Calculated properties

According to harmonic transition-state theory on RPBE//rev-vdW-DF2, the reaction MoOBr2* → MoBr2* + O* on Mo(321) (remark: a pose with a barely broken bond is lower; further bonds break past the saddle) has a log10 of the forward rate constant in s⁻¹ (200 °C) of 11.7, a log10 of the forward rate constant in s⁻¹ (300 °C) of 11.9 and a log10 of the forward rate constant in s⁻¹ (400 °C) of 12.1.

According to harmonic transition-state theory on optB88-vdW//rev-vdW-DF2, the bond-breaking step that turns adsorbed CH<sub>3</sub>C into adsorbed CH<sub>2</sub>C plus hydrogen adatom on Al/Ni-terminated NiAl(110) (remark: the same calculation in rev-vdW-DF2 missed its lab check on barriers) has a log10 of the forward rate constant in s⁻¹ (200 °C) of 3.7, a log10 of the forward rate constant in s⁻¹ (300 °C) of 5.2, a log10 of the forward rate constant in s⁻¹ (400 °C) of 6.3 and a log10 of the backward rate constant in s⁻¹ (300 °C, per site at unit coverages) of 7.5.

At the harmonic transition-state theory on optB88-vdW//rev-vdW-DF2 level, H loss from cyclo[CH<sub>2</sub>CHCHCHCH<sub>2</sub>CHCHCH]* to the surface, giving cyclo[CCHCH<sub>2</sub>CHCHCHCH<sub>2</sub>CH]* + H*, on Rh(111) (remark: the same calculation in rev-vdW-DF2 missed its lab check on barriers) shows a log10 of the forward rate constant in s⁻¹ (200 °C) of 7.8, a log10 of the forward rate constant in s⁻¹ (300 °C) of 8.7, a log10 of the forward rate constant in s⁻¹ (400 °C) of 9.4 and a log10 of the backward rate constant in s⁻¹ (300 °C, per site at unit coverages) of 8.7.

At the harmonic transition-state theory on rev-vdW-DF2 level, the reaction CH2OH* → CHOH* + H* on Ni(111) (remark: this method missed its lab check on barriers) shows a log10 of the forward rate constant in s⁻¹ (200 °C) of 9.9, a log10 of the forward rate constant in s⁻¹ (300 °C) of 10.6, a log10 of the forward rate constant in s⁻¹ (400 °C) of 11.0 and a log10 of the backward rate constant in s⁻¹ (300 °C, per site at unit coverages) of 6.6.

At the harmonic transition-state theory on RPBE//rev-vdW-DF2 level, Ti(NH<sub>3</sub>)F<sub>2</sub>* → TiF<sub>2</sub>* + NH<sub>3</sub>* on N/Ti-terminated TiN(100) shows a log10 of the forward rate constant in s⁻¹ (200 °C) of 5.3, a log10 of the forward rate constant in s⁻¹ (300 °C) of 6.6, a log10 of the forward rate constant in s⁻¹ (400 °C) of 7.4 and a log10 of the backward rate constant in s⁻¹ (300 °C, per site at unit coverages) of 9.6.

According to harmonic transition-state theory on rev-vdW-DF2, loss of one H from BH<sub>2</sub>OC(CH<sub>3</sub>)(CHC(CH<sub>3</sub>)(O))* to form BHOC(CH<sub>3</sub>)(CHC(CH<sub>3</sub>)(O))* and H* on iridium (111) (remark: this method missed its lab check on barriers; the barrier may be far too high, as the path may not begin at the reactant's lowest pose; an earlier saddle may be higher) has a log10 of the forward rate constant in s⁻¹ (200 °C) of 9.6, a log10 of the forward rate constant in s⁻¹ (300 °C) of 10.2, a log10 of the forward rate constant in s⁻¹ (400 °C) of 10.6, a log10 of the backward rate constant in s⁻¹ (300 °C, per site at unit coverages) of 9.5 and a log10 of the reaction probability per collision from the gas (300 °C) of 0.0.

According to harmonic transition-state theory on optB88-vdW//rev-vdW-DF2, the elementary step CHNH* → CNH* + H* on the Si-terminated (011) surface of PtSi (axes b < a < c) (remark: the same calculation in rev-vdW-DF2 missed its lab check on barriers) has a log10 of the forward rate constant in s⁻¹ (200 °C) of 0.8, a log10 of the forward rate constant in s⁻¹ (300 °C) of 3.2, a log10 of the forward rate constant in s⁻¹ (400 °C) of 4.9 and a log10 of the backward rate constant in s⁻¹ (300 °C, per site at unit coverages) of 5.2.

At the harmonic transition-state theory on RPBE//rev-vdW-DF2 level, the reaction CH3NH2* → CH2NH2* + H* on Si-terminated Mo3Si(110) shows a log10 of the forward rate constant in s⁻¹ (200 °C) of -3.4, a log10 of the forward rate constant in s⁻¹ (300 °C) of -0.6, a log10 of the forward rate constant in s⁻¹ (400 °C) of 1.3, a log10 of the backward rate constant in s⁻¹ (300 °C, per site at unit coverages) of 4.0 and a log10 of the reaction probability per collision from the gas (300 °C) of -13.0.

According to harmonic transition-state theory on optB88-vdW//rev-vdW-DF2, the reaction Ti(C2H5)CpCl2* → Ti(C2H4)CpCl2* + H* on Al-terminated γ-TiAl(110) (remark: the same calculation in rev-vdW-DF2 missed its lab check on barriers; the barrier may be too low, as DFT didn't follow the whole path; the barrier may be far too high, as the path may not begin at the reactant's lowest pose) has a log10 of the forward rate constant in s⁻¹ (200 °C) of 2.6, a log10 of the forward rate constant in s⁻¹ (300 °C) of 4.3, a log10 of the forward rate constant in s⁻¹ (400 °C) of 5.5 and a log10 of the backward rate constant in s⁻¹ (300 °C, per site at unit coverages) of 5.5.

According to harmonic transition-state theory on r2SCAN+rVV10//rev-vdW-DF2, the reaction Ru(Me-amd)* + O* → Ru(CH3NC(CH3)NCH2)* + OH* on Ru(10-11) (Me-amd: N,N'-dimethylacetamidinate) (remark: the same calculation in rev-vdW-DF2 missed its lab check on barriers) has a log10 of the forward rate constant in s⁻¹ (200 °C, per site at unit coverages) of -2.8, a log10 of the forward rate constant in s⁻¹ (300 °C, per site at unit coverages) of -0.2, a log10 of the forward rate constant in s⁻¹ (400 °C, per site at unit coverages) of 1.7 and a log10 of the backward rate constant in s⁻¹ (300 °C, per site at unit coverages) of 1.1.

At the harmonic transition-state theory on RPBE//rev-vdW-DF2 level, the surface reaction CCN(a) → CN(a) + C(a) over Al-terminated CuAl<sub>2</sub>(001) (θ phase) (remark: the surface itself rearranges) shows a log10 of the forward rate constant in s⁻¹ (200 °C) of -8.9, a log10 of the forward rate constant in s⁻¹ (300 °C) of -5.0 and a log10 of the forward rate constant in s⁻¹ (400 °C) of -2.3.

At the harmonic transition-state theory on r2SCAN+rVV10//rev-vdW-DF2 level, the H-transfer step from adsorbed CH<sub>3</sub>C(CH)(CH<sub>3</sub>)NH<sub>2</sub> to the Co(0001) surface, CH<sub>3</sub>C(CH)(CH<sub>3</sub>)NH<sub>2</sub>* → CH<sub>3</sub>C(C)(CH<sub>3</sub>)NH<sub>2</sub>* + H* (remark: the same calculation in rev-vdW-DF2 missed its lab check on barriers) shows a log10 of the forward rate constant in s⁻¹ (200 °C) of 8.8, a log10 of the forward rate constant in s⁻¹ (300 °C) of 9.6, a log10 of the forward rate constant in s⁻¹ (400 °C) of 10.2 and a log10 of the backward rate constant in s⁻¹ (300 °C, per site at unit coverages) of 7.8.

At the harmonic transition-state theory on optB88-vdW//rev-vdW-DF2 level, the bond-breaking step that turns adsorbed SiCl<sub>2</sub>I into adsorbed SiClI plus chlorine adatom on Ni/Si-terminated NiSi(111) (remark: the same calculation in rev-vdW-DF2 missed its lab check on barriers) shows a log10 of the forward rate constant in s⁻¹ (200 °C) of 10.5, a log10 of the forward rate constant in s⁻¹ (300 °C) of 10.9 and a log10 of the forward rate constant in s⁻¹ (400 °C) of 11.1.

According to harmonic transition-state theory on r2SCAN+rVV10//rev-vdW-DF2, MoBr<sub>4</sub>_ads → MoBr<sub>3</sub>_ads + Br_ads on silicon-terminated tetragonal MoSi<sub>2</sub>(112) (remark: the same calculation in rev-vdW-DF2 missed its lab check on barriers; it probably has a faster way to split) has a log10 of the forward rate constant in s⁻¹ (200 °C) of 12.2, a log10 of the forward rate constant in s⁻¹ (300 °C) of 12.2, a log10 of the forward rate constant in s⁻¹ (400 °C) of 12.3, a log10 of the backward rate constant in s⁻¹ (300 °C, per site at unit coverages) of -5.8 and a log10 of the reaction probability per collision from the gas (300 °C) of 0.0.

According to harmonic transition-state theory on RPBE//rev-vdW-DF2, CHCCHCHCCH(ads) → CHCCHCHC(ads) + CH(ads) on W(110) has a log10 of the forward rate constant in s⁻¹ (200 °C) of 1.5, a log10 of the forward rate constant in s⁻¹ (300 °C) of 3.6, a log10 of the forward rate constant in s⁻¹ (400 °C) of 5.0, a log10 of the backward rate constant in s⁻¹ (300 °C, per site at unit coverages) of 2.8 and a log10 of the reaction probability per collision from the gas (300 °C) of 0.0.

At the harmonic transition-state theory on optB88-vdW//rev-vdW-DF2 level, the reaction AlCl* → Al* + Cl* on Al/Sc-terminated Al3Sc(111) (remark: the same calculation in rev-vdW-DF2 missed its lab check on barriers) shows a log10 of the forward rate constant in s⁻¹ (200 °C) of 10.5, a log10 of the forward rate constant in s⁻¹ (300 °C) of 10.8, a log10 of the forward rate constant in s⁻¹ (400 °C) of 11.1, a log10 of the backward rate constant in s⁻¹ (300 °C, per site at unit coverages) of 10.3 and a log10 of the reaction probability per collision from the gas (300 °C) of 0.0.

At the harmonic transition-state theory on optB88-vdW//rev-vdW-DF2 level, the H-transfer step from adsorbed CH<sub>2</sub>C(O)CHO to the Cu(111) surface, CH<sub>2</sub>C(O)CHO* → CH<sub>2</sub>C(O)CO* + H* (remark: the same calculation in rev-vdW-DF2 missed its lab check on barriers) shows a log10 of the forward rate constant in s⁻¹ (200 °C) of 3.7, a log10 of the forward rate constant in s⁻¹ (300 °C) of 5.3, a log10 of the forward rate constant in s⁻¹ (400 °C) of 6.5 and a log10 of the backward rate constant in s⁻¹ (300 °C, per site at unit coverages) of 9.5.

According to harmonic transition-state theory on RPBE//rev-vdW-DF2, the splitting of CCHCHCC* into CHCHC* and C2* on the RuAl(100) surface with aluminum as the outermost layer has a log10 of the forward rate constant in s⁻¹ (200 °C) of 3.0, a log10 of the forward rate constant in s⁻¹ (300 °C) of 4.9, a log10 of the forward rate constant in s⁻¹ (400 °C) of 6.2 and a log10 of the backward rate constant in s⁻¹ (300 °C, per site at unit coverages) of 7.6.

At the harmonic transition-state theory on r2SCAN+rVV10//rev-vdW-DF2 level, CH<sub>3</sub>CCHC(CH<sub>3</sub>)O* → CH<sub>3</sub>C(CH)O* + CH<sub>3</sub>C* on Al/Co-terminated CoAl(110) (remark: the same calculation in rev-vdW-DF2 missed its lab check on barriers; the slab's lower magnetic state isn't used) shows a log10 of the forward rate constant in s⁻¹ (200 °C) of 8.7, a log10 of the forward rate constant in s⁻¹ (300 °C) of 9.6, a log10 of the forward rate constant in s⁻¹ (400 °C) of 10.2 and a log10 of the backward rate constant in s⁻¹ (300 °C, per site at unit coverages) of 3.1.

At the harmonic transition-state theory on RPBE//rev-vdW-DF2 level, the reaction Ti(N(CH3)2)2Cl2* + SiI3* → Ti(N(CH3)2)2Cl* + SiClI3* on Si-terminated C54-TiSi2(111) (remark: a lower path, on which other bonds change too, may exist; further bonds break past the saddle) shows a log10 of the forward rate constant in s⁻¹ (200 °C, per site at unit coverages) of -6.3, a log10 of the forward rate constant in s⁻¹ (300 °C, per site at unit coverages) of -2.9, a log10 of the forward rate constant in s⁻¹ (400 °C, per site at unit coverages) of -0.5 and a log10 of the backward rate constant in s⁻¹ (300 °C, per site at unit coverages) of 5.2.

According to harmonic transition-state theory on rev-vdW-DF2, the SiH<sub>2</sub>SiH<sub>2</sub>(a) → 2 SiH<sub>2</sub>(a) step on a tetragonal WSi<sub>2</sub>(112) slab with Si termination (remark: this method missed its lab check on barriers) has a log10 of the forward rate constant in s⁻¹ (200 °C) of 4.2, a log10 of the forward rate constant in s⁻¹ (300 °C) of 5.7, a log10 of the forward rate constant in s⁻¹ (400 °C) of 6.8 and a log10 of the backward rate constant in s⁻¹ (300 °C, per site at unit coverages) of 4.5.

At the harmonic transition-state theory on r2SCAN+rVV10//rev-vdW-DF2 level, the reaction Rh(C2H4)2(Cp)* → Rh(cyclo[CCHCHCHCH])(C2H4)2* + H* on Si-terminated MnP-type RhSi(011) (axes b < a < c) (remark: the same calculation in rev-vdW-DF2 missed its lab check on barriers) shows a log10 of the forward rate constant in s⁻¹ (200 °C) of 7.8, a log10 of the forward rate constant in s⁻¹ (300 °C) of 8.7, a log10 of the forward rate constant in s⁻¹ (400 °C) of 9.3, a log10 of the backward rate constant in s⁻¹ (300 °C, per site at unit coverages) of -2.0 and a log10 of the reaction probability per collision from the gas (300 °C) of -0.4.

According to harmonic transition-state theory on RPBE//rev-vdW-DF2, dissociation of adsorbed cyclo[CH(SiH)CHCHCHCH] into adsorbed Cp and adsorbed SiH on Ru/Si-terminated CsCl-type RuSi(110) (remark: the saddle has no imaginary mode on a rigid slab) has a log10 of the forward rate constant in s⁻¹ (200 °C) of 5.4, a log10 of the forward rate constant in s⁻¹ (300 °C) of 6.8, a log10 of the forward rate constant in s⁻¹ (400 °C) of 7.7 and a log10 of the backward rate constant in s⁻¹ (300 °C, per site at unit coverages) of 10.5.

According to harmonic transition-state theory on rev-vdW-DF2, the reaction Mo((CH3)3CNH2)N* → MoN* + (CH3)3CNH2* on Mo/N-terminated β-Mo2N(001) (remark: this method missed its lab check on barriers; the saddle has no imaginary mode on a rigid slab; an earlier saddle may be higher; the saddle is mainly another motion than the bond's breaking) has a log10 of the forward rate constant in s⁻¹ (200 °C) of 7.2, a log10 of the forward rate constant in s⁻¹ (300 °C) of 8.1, a log10 of the forward rate constant in s⁻¹ (400 °C) of 8.6 and a log10 of the backward rate constant in s⁻¹ (300 °C, per site at unit coverages) of 10.3.